Computed values

Q: What does r2SCAN with HSE06 band edges give for an Al_Mg center in Cu2MgSiTeSe3 in Cm, #8?
A: The transition level above valence band (+1/0) is 1.51 eV and the transition level below conduction band (+1/0) is 0.27 eV.

Task: estimate the r²SCAN result for the half-Heusler HfPdSn (100) surface (terminated by a half-occupied layer of Pd over HfSn, from the bulk band edges).
Answer: ionization potential 4.29 eV

Q: What does r2SCAN with HSE06 band edges give for F on O's site in KMgP3O9 in P-6c2 (site 12l at 0.07 0.41 0.12, in the growth that favours it most)?
A: The formation energy with Fermi level in mid gap is 1.29 eV.

Q: What does HSE give for a Cl_O center in tricalcium aluminate (Ca3Al2O6) in I4/mmm, #139 (on the 4e position, fractional coordinates 0, 0, 0.3)?
A: The transition level above valence band (+1/0) is 3.12 eV, the transition level below conduction band (+1/0) is 1.09 eV, the transition level above valence band (0/-1) is 3.52 eV and the transition level below conduction band (0/-1) is 0.69 eV.

Task: estimate the r2SCAN with HSE06 band edges result for a Nb_Ti center in TiGeO4 in Cmmm, #65 (remark: further charges may be stable).
Answer: unpaired electrons (charge +1) 0.00 and unpaired electrons (charge 0) 1

Task: estimate the r2SCAN with HSE06 band edges result for a Si_N center in Sr2CrN3 in P-1, #2 (Wyckoff 2i, x = 0.31, y = 0.92, z = 0.49, growth conditions giving the defect its lowest formation energy).
Answer: formation energy with Fermi level in mid gap 3.31 eV

Task: estimate the r2SCAN with HSE06 band edges result for a N_O center in Lu(SeO3)F in P21/m, #11 (at (0.08, 0.25, 0.47), Wyckoff 2e, for the growth condition that minimizes the defect's E_f).
Answer: formation energy with Fermi level in mid gap 3.91 eV

Task: estimate the r2SCAN+rVV10 with HSE06 band edges result for a H_i center in Nb2S9 in P-1, #2.
Answer: emission width at 300 K (electron capture at charge 0) 0.25 eV